Calculated properties

NiPtIr2 [I-4m2], (001) biaxial strain, ε = +0.75% | HSE | N(E) within ~0.2 eV of E_F 0.854 states/eV per atom | Fermi velocity averaged over the Fermi surface 4.487 10⁵ m/s | elastic strain energy 2.538 meV per atom | average in-plane normal stress (+ tensile, − compressive) 3.800 GPa
TiRhCuGa [F-43m], -1.2% biaxial strain in the (111) plane | HSE | calculated bandgap 0.00 eV
Rb3CuI2 [Immm] | GGA-PBEsol (remark: without LO-TO splitting) | highest phonon wavenumber at q = 0 (without LO–TO splitting) 83 cm^-1
SnHf2SSe5 [Cm], ε_[010] = +1%, uniaxial | r2SCANh | calculated direct gap E_g,dir 1.234 eV